Crystal, Space group, Theory, Formation energy [eV/atom]
Y2O2(O2), "C2/m, No. 12", r2SCAN+rVV10, -3.30